formula & symmetry & case & functional & remark & result \\
\hline
yttrium rhodium aluminum germanide YRhAl$_4$Ge$_2$ & R-3m, rhombohedral & Co replacing Rh ($\mathrm{Co_{Rh}}$), 1 in 4 & DFT (PBEsol) & - & near-Fermi-level density of states (DOS, window half-width ≈ 0.4 eV) 0.286 states/eV per atom \\
CdNa$_2$S$_4$Si & I-42m, tetragonal & - & hybrid DFT (HSE06) & - & calculated bandgap 3.58 eV \\
intermetallic Fe$_3$Co & P4/nmm, tetragonal & neutral Co vacancy ($\mathrm{V_{Co}}$), 32-atom cell, Co-rich & MACE-MPA-0 (machine-learned potential) & - & defect formation energy 2.17 eV \\
lanthanum yttrium ruthenium silicide LaYRu$_2$Si$_2$ & P4mm, tetragonal & - & SCAN & doubtful: it includes the strain energy of another functional's geometry & formation energy -0.86 eV per atom \\
lanthanum hafnium zirconium oxide La$_4$HfZrO$_{10}$ & Amm2, orthorhombic & neutral O vacancy ($\mathrm{V_{O}}$) (next to 1 Hf), 48-atom cell & DFT (PBEsol) & - & calculated width of the largest electronic gap close to E$_F$ 2.958 eV; calculated HOMO-LUMO energy gap ΔE$_{HL}$ 0.637 eV \\
C$_2$Ge$_3$Si$_8$Sn$_3$ & C2, monoclinic & - & DFT (LDA) & doubtful: it includes the strain energy of another functional's geometry & alloy formation enthalpy from the Pmm2 parent compounds Si$_4$CGe$_3$ and Si$_4$CSn$_3$ 20.10 meV/atom \\
ordered AlAs$_{0.25}$Sb$_{0.75}$ & I-42m, tetragonal & Zn replacing Al ($\mathrm{Zn_{Al}}$) (site 1 of 2), 1 in 16 & DFT (r2SCAN) & - & ΔE$_{sub}$ 0.85 eV \\
MoPAs & C2/m & Te substituting for P, 1 in 12 & optB88-vdW & - & near-Fermi-level density of states (DOS, window half-width ≈ 0.4 eV) 0.362 states/eV per atom \\
SrAg2GaSn & Imm2 & - & hybrid DFT (HSE06) & - & near-Fermi-level density of states (DOS, window half-width ≈ 0.2 eV) 0.408 states/eV per atom \\
intermetallic V$_5$Cr$_3$ & - & slab model of the (110) surface, about 8 Å thick, with Ti for the outermost Cr & DFT (PBEsol) & doubtful & near-Fermi-level density of states (DOS, window half-width ≈ 0.2 eV) 1.363 states/eV per atom \\
Bi$_2$Ge$_2$S$_2$Te$_3$ & R3m, rhombohedral & - & rVV10 & - & bulk modulus B$_0$ 34 GPa \\
Mg5La2Y & C2/m & Zr substituting for Y, 1 in 4 & hybrid DFT (HSE06) & - & ΔE$_{sub}$ 0.87 eV \\
Ni4ZnAl & C2/m & (100) surface, 3.8 Å film & DFT (PBEsol) & - & surface energy 2.55 J/m² \\
delafossite CuO$_2$Sm & - & - & N12 & - & near-Fermi-level density of states (DOS, window half-width ≈ 0.2 eV) 1.094 states/eV per atom; average v$_F$ 0.701 10⁵ m/s; spin polarization ratio near the Fermi energy 100 %; largest local magnetic moment (spin contribution) 5.116 μB \\
barium lead vanadium oxide BaPb$_3$V$_2$O$_8$ & Amm2, orthorhombic & - & hybrid DFT (HSE06) & doubtful: the cells may differ in a second way, such as a distortion that only some of them made, so their differences needn't come from the stated change & calculated bandgap 1.92 eV \\
RbSnBi & P63mc & neutral O interstitial, 24-atom cell & r2SCAN50 & doubtful & calculated width of the largest electronic gap close to E$_F$ 1.286 eV; calculated HOMO-LUMO energy gap ΔE$_{HL}$ 1.286 eV \\
intermetallic Sc$_2$RhZn(110) surface & Fm-3m, cubic & 11.5 Å film & DFT (r2SCAN) & - & surface energy 1.40 J/m² \\
AsCaHMn & P4/nmm, tetragonal & neutral Ca vacancy ($\mathrm{V_{Ca}}$), 32-atom cell, from the pure elements & SOGGA & doubtful: it includes the strain energy of another functional's geometry & defect formation energy 3.72 eV \\
Al$_3$As$_2$InP$_2$(11-20) surface & R3m, rhombohedral & 6.0 Å film & rev-vdW-DF2 & - & ionisation energy 5.44 eV \\
Cd$_5$Se$_2$Te$_4$Zn & P3m1, trigonal & Sb replacing Te ($\mathrm{Sb_{Te}}$) (site 2 of 4), 1 in 16 & r2SCAN0 & - & calculated HOMO-LUMO energy gap ΔE$_{HL}$ 0.000 eV \\
L12 PdCu3 & Pm-3m & Ag substituting for Pd, 1 in 8 & AM05 & - & near-Fermi-level density of states (DOS, window half-width ≈ 0.4 eV) 0.320 states/eV per atom \\
francium silver fluoride Fr$_2$AgF$_6$ & Fm-3m, cubic & Hg replacing Ag ($\mathrm{Hg_{Ag}}$), 1 in 4 & DFT (r2SCAN) & - & lattice constant a 9.256 Å; average bond length at the dopant site (6 nearest neighbors) 2.143 Å; volume change per atom 0.594 % \\
calcium manganese tin selenide Ca$_2$MnSnSe$_4$ & P2/m, monoclinic & neutral Mn vacancy ($\mathrm{V_{Mn}}$), 32-atom cell, from the pure elements & DFT (r2SCAN) & - & defect formation energy 2.13 eV \\
radium zirconium oxide Ra$_2$ZrO$_4$ & I4/mmm, tetragonal & - & r2SCAN+rVV10 & - & atomic volume 17.7 Å³ per atom \\